Computed values

r2SCAN run on Ti8SnO in C2221 finished: highest magnetic moment on any atom = 0.99 Bohr magnetons, μ0M = 0.00 T, magnitude of the spin polarization at the Fermi level = 0.00 %, energy of the lowest non-ferromagnetic order relative to the ferromagnetic state = -51 meV per magnetic atom
r2SCAN run on monoclinic HfZr2O6 in P21/c finished: mean atomic volume = 11.7 Å^3/atom
r2SCAN run on monoclinic Ba24Zr3RuO31S in Cm finished: mean atomic volume = 21.2 Å^3/atom
r2SCAN run on La3Ge5 in R32 finished: net magnetization = 0.00 μ_B/atom